With DFT (r2SCAN), we obtain for CoNi4Cu intermetallic (space group P4/mmm) an unscreened free-electron (Drude) plasma energy of 6.54 eV, a smallest principal value of unscreened ħω_p of 6.31 eV, a plasmonic quality factor −ε1/ε2 at 633 nm of 0.57, a solar absorptivity of the opaque material of 28 %, a VLT (10 nm film) of 21 % and a hyperbolic spectral bandwidth Δ(ħω) of 0.00 eV. With DFT (r2SCAN), we obtain for CrMnNiGa (space group F-43m) an unscreened free-electron (Drude) plasma energy of 3.68 eV, a lowest plasmon energy of 15.58 eV, a solar absorptivity of the opaque material of 51 %, a VLT (10 nm film) of 28 % and a mean ε2 over 800–2500 nm (interband only, no Drude term) of 18. With DFT (r2SCAN), we obtain for the yttrium germanide YGe2 (space group Cmmm) an unscreened free-electron (Drude) plasma energy of 3.68 eV, a smallest principal value of unscreened ħω_p of 2.93 eV, a lowest plasmon energy of 15.93 eV, a plasmonic quality factor −ε1/ε2 at 633 nm of 0.29, a solar absorptivity of the opaque material of 39 % and a VLT (10 nm film) of 23 %. With r²SCAN+rVV10, we obtain for BaSr3Pt (space group I4mm) an unscreened free-electron (Drude) plasma energy of 1.55 eV, a smallest principal value of unscreened ħω_p of 1.47 eV, a lowest plasmon energy of 7.12 eV, a plasmonic quality factor −ε1/ε2 at 633 nm of 0.70, a solar absorptivity of the opaque material of 42 % and a VLT (10 nm film) of 53 %. With DFT (r2SCAN), we obtain for Y8Ge3Se4S (space group R-3m) an unscreened free-electron (Drude) plasma energy of 3.56 eV, a smallest principal value of unscreened ħω_p of 3.49 eV, a lowest plasmon energy of 16.17 eV, a solar absorptivity of the opaque material of 63 %, a VLT (10 nm film) of 47 % and a hyperbolic spectral bandwidth Δ(ħω) of 0.00 eV. With DFT (r2SCAN), we obtain for the yttrium copper arsenide Y2CuAs2 (space group P6_3/mmc) an unscreened free-electron (Drude) plasma energy of 3.29 eV, a smallest principal value of unscreened ħω_p of 2.66 eV, a lowest plasmon energy of 16.02 eV, a solar absorptivity of the opaque material of 56 %, a VLT (10 nm film) of 30 % and a hyperbolic spectral bandwidth Δ(ħω) of 0.06 eV. With DFT (r2SCAN), we obtain for the nickel palladium silicide Ni2PdSi (space group Cmcm) an unscreened free-electron (Drude) plasma energy of 4.80 eV, a smallest principal value of unscreened ħω_p of 4.44 eV, a lowest plasmon energy of 18.79 eV, a plasmonic quality factor −ε1/ε2 at 633 nm of 0.27, a solar absorptivity of the opaque material of 39 % and a VLT (10 nm film) of 29 %. Calculations on CaFeAl9 intermetallic (space group P6_3/mmc) with DFT (r2SCAN) yield an unscreened free-electron (Drude) plasma energy of 4.11 eV, a smallest principal value of unscreened ħω_p of 4.06 eV, a lowest plasmon energy of 15.46 eV, a plasmonic quality factor −ε1/ε2 at 633 nm of 0.12, a solar absorptivity of the opaque material of 35 % and a VLT (10 nm film) of 13 %.